compound	symmetry	system	theory	avg. NN distance rNN [Å]	average nearest-neighbor distance at the 4-coordinate Mn site [Å]
manganese(II) oxide	P63mc, No. 186	lattice fixed to that of CdO	DFT-r2SCAN	2.198	2.206